{"compound": "rhombohedral MoSiC2", "space_group": "R3m, no. 160", "system": "Si_i^{0} center, cell size N_atoms = 28", "method": "revTPSS", "remark": "doubtful: the average over energy may be far from the value at the Fermi level itself, and can even change the other way", "N(E) within ~0.4 eV of EF [states/eV per atom]": 0.434}
{"compound": "orthorhombic Al4BaS7", "space_group": "Pmn21, no. 31", "system": "P_S center (site 3 of 4), 1 out of 14", "method": "DFT (LDA)", "calculated E_LUMO − E_HOMO [eV]": 0.345}